Computed values

ZrTiPt2Si2 in Pmc21 was studied in PBEsol (remark: doubtful: the average over energy may be far from the value at the Fermi level itself, and can even change the other way), where its density of states within about 0.4 eV of the Fermi energy equals 0.374 states/eV per atom.

Within rev-vdW-DF2, the (001) B19 VPt surface (19.0 Å thick) (remark: doubtful: it includes the strain energy of another functional's geometry) is found to have an E_surf of 2.4 J m-2.

Oxygen-site silicon (site 5 of 5) in Y2GeO5 in C2/c (1 of 20 replaced) was studied in DD-r2SCANH (remark: doubtful), where its calculated widest gap in the density of states around EF equals 3.080 eV.

the (110) C1b NiMnSb surface (4.1 Å thick) was studied in PBEsol, where its E_surf equals 1.4 J m-2.

Ba3TaNbCrO9 in P3m1 was studied in r2SCAN+rVV10, where its ΔHf equals -3.2 eV/atom.

Within HSE12s, the (100) surface of CoPS in Pca21 (10.7 Å film) is found to have an electron affinity of 4.5 eV.

A (311) surface slab of IrSn2 (about 8 Å thick, with lead in place of the outermost tin) was studied in r2SCAN, where its density of states within about 0.2 eV of the Fermi energy equals 0.597 states/eV per atom.

The (0001) surface of NpCl3 in P63/m (10.5 Å film) was studied in r2SCAN, where its electron affinity equals 3.3 eV.

Au4Ag2Cd2Sn in C2/m was studied in PET-OMat-S (machine-learned potential), where its ΔHf equals -0.1 eV/atom.

Within HSE06, Sb substituting for P in Sc6P2S3O in P-1 (1 in 6) is found to have a substitution energy of 2.5 eV.

Within WC, LiC6 in P6/mmm (remark: doubtful: it includes the strain energy of another functional's geometry) is found to have a ΔHf of 0.1 eV/atom.

Within r2SCAN+D3(BJ)-ATM, ZrSnS3Se in Pmn21 is found to have a ΔHf of -1.1 eV/atom.

the (11-20) SrLaAsS surface in R3m (4.3 Å thick) was studied in PBEsol, where its electron affinity equals 2.3 eV.

Within r2SCAN, a neutral tantalum vacancy in Ta2MnSe4 in P-1 (periodic cell with 28 atoms) is found to have a density of states within about 0.4 eV of the Fermi energy of 0.355 states/eV per atom, a total magnetization of the cell of 0.088 Bohr magnetons and a maximum spin magnetic moment on a single atom of 4.160 Bohr magnetons.

Within LDA, a sheet of La2GeI2 in R-3m (3 layers) is found to have an electron affinity of 4.8 eV.

Arsenic-site tin (site 4 of 4) in In3Al2PAs4 in Imm2 (1 of 20 replaced) was studied in PBEsol (remark: doubtful), where its total magnetization of the cell equals 0.249 Bohr magnetons and its maximum spin magnetic moment on a single atom equals 0.036 Bohr magnetons.